## Nb₃VN₄ (P6̄m2, hexagonal)
HSE06 results
computed band gap: 0.00 eV

## LiGe₃N₄ (Imm2, orthorhombic)
HSE06 results
computed band gap: 3.94 eV